Ir2PdZn8 (Immm, No. 71) | r²SCAN | absorption of a small sphere in water (400 to 700 nm): 18 μm²/μm³ | absorption of a small sphere in water (700 to 1350 nm): 5.0 μm²/μm³
manganese metal (I4/mmm, No. 139) | r²SCAN | absorption of a small sphere in water (400 to 700 nm): 18 μm²/μm³ | absorption of a small sphere in water (700 to 1350 nm): 14 μm²/μm³
Cu8Ge2Si (Immm, No. 71) | r²SCAN | absorption of a small sphere in water (400 to 700 nm): 20 μm²/μm³ | absorption of a small sphere in water (700 to 1350 nm): 3.8 μm²/μm³
Au5Zn3 (P4/mmm, No. 123) | r²SCAN | absorption of a small sphere in water (400 to 700 nm): 23 μm²/μm³ | absorption of a small sphere in water (700 to 1350 nm): 1.4 μm²/μm³
CoNi2Ir (Pmm2, No. 25) | r²SCAN | absorption of a small sphere in water (400 to 700 nm): 9.9 μm²/μm³ | absorption of a small sphere in water (700 to 1350 nm): 3.0 μm²/μm³
FeCo5 (Cmmm, No. 65) | r²SCAN | absorption of a small sphere in water (400 to 700 nm): 14 μm²/μm³ | absorption of a small sphere in water (700 to 1350 nm): 4.4 μm²/μm³
BaMg11Zn (C2/m, No. 12) | r²SCAN | absorption of a small sphere in water (400 to 700 nm): 9.7 μm²/μm³ | absorption of a small sphere in water (700 to 1350 nm): 2.4 μm²/μm³
LaNi2Ga (R-3m) | r²SCAN | absorption of a small sphere in water (400 to 700 nm): 19 μm²/μm³ | absorption of a small sphere in water (700 to 1350 nm): 5.6 μm²/μm³